Calculated properties

Formula & System & Functional & Remark & Vacancy-mechanism activation energy referenced to Ni self-diffusion, ΔE$_m$ − E$_b$ with E$_b$ positive for attraction [eV] \\
\hline
Au on Ni's site in amorphous Ni60Nb40 & mean over sites & r²SCAN & this method missed its lab check; a learned potential made the glass; only 2 sites gave a value; sites were chosen for an easy hop of the host's atom & -0.41 \\
In substituting for Ni in amorphous Ni$_{50}$Ta$_{50}$ & site-averaged & RPBE on r2SCAN geometries & the same calculation in r2SCAN missed its lab check; a learned potential made the glass; some hops end in hardly any well; only 1 site gave a value; sites were chosen for an easy hop of the host's atom & 0.51 \\